[r²SCAN] CaMg7Ag5 (space group Imm2): heat of formation = -0.17 eV per atom
[r²SCAN] Ti2AlB2 (space group Cmmm): calculated E_g = 0.00 eV
[HSE] NaCrTiS4 (space group Cm): calculated smallest direct band-gap energy E_g,dir = 1.15 eV
[r²SCAN] Ta2MoPt (space group P4/mmm): interband part of Im ε(ω) at a photon energy of 3 eV = 19, interband part of Im ε(ω) at a photon energy of 5 eV = 12
[r²SCAN] Cs2Gd4Cu4S9 (space group C2/m): V_zz at the Cs nucleus = 7.05 ×10²¹ V/m², Cs quadrupolar asymmetry parameter η_Q = 0.85, magnitude of C_Q(Cs) = 0.585 MHz, highest ν_NQR(Cs) = 0.115 MHz
[r2SCAN+rVV10 shifted to the HSE06 gap] NH4CuWSe4 (space group P1): long-wavelength limit of the optical refractive index n_∞ = 2.67, ε_∞ = 7.11, index of refraction at 589 nm = 3.30, double refraction at long wavelengths = 0.197, Δn(589 nm) = 0.323, direct absorption edge (α = 1 μm⁻¹) = 2.21 eV
[r²SCAN] Sr2Ag3Sn (space group Pmc21): colour parameter L* = 81, CIELAB a* = -4, color parameter b* = 4, C* = 6
[r²SCAN] BaRhIn2 (space group Cmcm): modulus of rigidity (G) = 24.3 GPa, Young's modulus E = 62.3 GPa, Poisson's ratio (μ) = 0.28, density = 7.46 g/cm3, bulk modulus under hydrostatic loading = 41.7 GPa, universal anisotropy index A^U = 1.7
[r2SCAN+U+rVV10] Sr2MnSnCl8 (space group P2/m): separation of the two highest valence bands in the VBM spin channel = 0.31 eV
[r²SCAN] AgGeSiP3 (space group Cm): elastic stiffness constant C11 = 172 GPa, elastic stiffness constant C12 = 40.7 GPa, elastic stiffness constant C13 = 55.0 GPa, elastic stiffness constant C22 = 145 GPa, elastic stiffness constant C23 = 58.7 GPa, elastic stiffness constant C33 = 149 GPa
[r2SCAN with spin–orbit coupling] CH6N8O5 (space group P21/m): SOC-induced valence-band spin splitting = 0.00 meV, valence-band spin-splitting constant = 0.00 eV Å, CB spin splitting = 0.00 meV, spin-splitting parameter α of the conduction band = 0.00 eV Å
[r2SCAN+U+rVV10] CaMn3Br8 (space group R-3m): average QTAIM atomic volume of Ca = 13.1 Å3, average QTAIM atomic volume of Mn = 12.4 Å3, average QTAIM atomic volume of Br = 35.8 Å3
[r²SCAN] Cs2SrHgF6 (space group Fm-3m): energy separation ΔE to the next valence band = 0.00 eV
[HSE] Tl2MnPdBr6 (space group C2/m): calculated smallest direct band-gap energy E_g,dir = 1.97 eV, calculated band gap in the presence of spin-orbit coupling = 1.93 eV
[r²SCAN] SrAg3In (space group Imma): intensity reflection coefficient at 450 nm = 66 %, intensity reflection coefficient at 550 nm = 78 %, intensity reflection coefficient at 633 nm = 78 %, intensity reflection coefficient at 650 nm = 78 %
[r2SCAN+rVV10] Cd2TcI8 (space group C2/m): E_hull = 75 meV atom⁻¹, energy of cohesion = 2.31 eV per atom, density = 5.19 g/cm3, ΔE_f with SOC = -0.399 eV per atom